compound & case & functional & remark & E(-1/-3) − EV, with EV of In0.5Ga0.5As [eV] & Ec − E(-1/-3), In0.5Ga0.5As [eV] & Fermi level above the amorphous Al2O3 VBM at which charge states -1 and -3 have equal formation energy [eV] & CTL (-1/-3) depth below the a-Al2O3 CBM [eV] \\
\hline
an As vacancy near the interface of Al2O3 on As-terminated In0.5Ga0.5As(001) & 6.8 Å into the In0.5Ga0.5As from interface 1, the upper As-terminated (001) face of In0.5Ga0.5As against Al2O3, at a site bonded to 2 Ga + 2 In & HSE06 hybrid DFT & one site in one model; one charge is only metastable; the defect moves or rebonds away from this site; not converged with the cell's size; this method missed its lab check & 0.91 & -0.39 & 4.97 & 0.46 \\